Computed values

* TiTe (Pnma), Br substituting for Te, 1 in 16: r²SCAN substitution energy E_sub 0.3 eV
* Cu2 Se2 Si1 Te2 Zn1 (C2, monoclinic), Sb replacing Te (Sb_Te), substitution level 1/12: LDA (remark: doubtful: it includes the strain energy of another functional's geometry) substitution energy E_sub 0.9 eV
* MgZrNb2O8 (magnesium zirconium niobium oxide) (P2, monoclinic), Lu replacing Zr (Lu_Zr), substitution level 1/4: optPBE-vdW (remark: doubtful: it includes the strain energy of another functional's geometry) substitution energy E_sub 2.2 eV
* Ti3B4 (C2/m), Ag substituting for Ti (7-fold site), 1 in 15: r²SCAN+SOC (remark: doubtful: it includes the strain energy of another functional's geometry) substitution energy E_sub 3.6 eV
* CuAu-ordered CuInS2 (P-4m2, tetragonal), Ge replacing S (Ge_S), substitution level 1/16: MACE-MPA-0+D3(BJ) (machine-learned potential) substitution energy E_sub 2.0 eV
* Cs4Fe2O5 (cesium iron oxide) (C2/c, monoclinic), Zn replacing Fe (Zn_Fe), substitution level 1/8: PBEsol (remark: not the ground state) substitution energy E_sub -0.4 eV
* Cd5 S4 Te2 Zn1 (P3m1, trigonal), P replacing Te (P_Te) (site 2 of 2), substitution level 1/8: HSE06 (remark: doubtful: it includes the strain energy of another functional's geometry) substitution energy E_sub 1.4 eV
* CuCo2Te4 (copper cobalt telluride) (I41/amd, tetragonal), Br replacing Te (Br_Te), substitution level 1/16: PBEsol substitution energy E_sub 0.3 eV